Simulation summary

TASK run on an O vacancy near the interface of amorphous Al2O3 on amorphous InGa3Zn2O8, 3.1 Å into the amorphous Al2O3 from interface 2, at a site bonded to 3 Al (remark: one site in one model; one charge is only metastable; a lower structure may be missing; the same calculation in HSE06 missed its lab check) finished: transition level above valence band of amorphous InGa3Zn2O8 (+2/+1) = 3.45 eV, transition level above valence band of amorphous InGa3Zn2O8 (+2/0) = 3.23 eV
HISS run on vacant O site near the boundary between non-crystalline HfO₂ and non-crystalline InGa₃Zn₂O₈, interface 1, depth 5.0 Å into a-InGa₃Zn₂O₈, CN(Ga) = 2, CN(Zn) = 1 (remark: one site in one model; one charge is only metastable; includes a wider rearrangement of the stack; a lower structure may be missing; the same calculation in HSE06 missed its lab check) finished: transition level above valence band of amorphous InGa3Zn2O8 (+2/+1) = 5.27 eV